Calculations on an O atom (bonded to 1 In and 3 Zn; 3.96 Å from the defect) at interstitial H (charge -1; as H on metal; nearest metals In at 1.8 Å, In at 1.9 Å, Zn at 2.6 Å, Ga at 2.8 Å and In at 3.4 Å) in low-density non-crystalline InGaZnO₄ (mass density 5.24 g/cm³) with r2SCAN meta-GGA (remark: not checked against measurements; a learned potential made the glass; usually not the lowest form at this charge; includes a lasting rearrangement of the glass; without the cell's charged background, about 0.2 eV higher per unit of positive charge; with the core hole its sign may differ) yield an initial-state O 1s binding-energy shift (relative to its element's mean in the defect-free film) of 0.01 eV and an initial-state O 1s binding-energy shift (relative to the same atom without the defect) of -0.32 eV.